GGA-PBEsol predicts that the (11-21) surface of Ho5Tl4 (P63/mcm) has a surface formation energy of 1.18 J m-2. rev-vdW-DF2 gives the niobium selenide Nb3Se2 (I4/mmm, no. 139) a magnetization M of 0.00 μB per atom. LDA gives Nb3Cr3C (Fd-3m) (compare: mixture) a LDA equilibrium volume of 13.03 A^3/atom and a LDA formation energy of -0.205 eV atom⁻¹. derived from HSE06, and from the study of doping limits (r2SCAN, against HSE06's band edges) gives Sr2Ti6O11N2 (Cm) an energy span from the hole-doping limit to the electron-doping limit of -0.21 eV.